Sc3Se2Te2 in C2/m was studied in HSE06, where its bulk modulus equals 49 GPa. Within LDA (VWN)+SOC, AuTi2Zn in I4/mmm is found to have a density of states within about 0.2 eV of the Fermi level of 1.108 states/eV per atom and a mean Fermi velocity of 3.710 10⁵ m/s.